Q: What does LAK give for NaGaAs in C2/m, #12 (remark: doubtful: it includes the strain energy of another functional's geometry)?
A: The formation energy is -0.49 eV per atom.

Task: estimate the hybrid DFT (HSE06) result for SrCaGeO4 in Cmcm, #63.
Answer: formation energy -2.53 eV per atom

Q: What does DFT (PBEsol) give for Ca2RuRhO6 in C2/m, #12?
A: The formation energy is -1.85 eV per atom.

Task: estimate the OFR2 result for Ru4AuAl5 in P4/mmm, #123 (remark: doubtful: it includes the strain energy of another functional's geometry).
Answer: formation energy -0.62 eV per atom